Calculated properties

When MoCl5 adsorbed on a full inhibitor layer of butanoic acid (bound by nPrCOOH + OH* → C4H7O2* + H2O; 3.4 per nm²) on amorphous SiO2 with 4.1 OH per nm² (1.45 nm² cell, gas at 10 Pa) is calculated with transition-state theory on rev-vdW-DF2//r2SCAN+rVV10 (remark: not checked against measurements; one patch of a glass that a learned potential made; the slab has a lower form; with estimated vibrations), the log10 of the equilibrium site occupancy (fraction of sites) by the intact molecule at 400 °C, neglecting reactions is -5.7.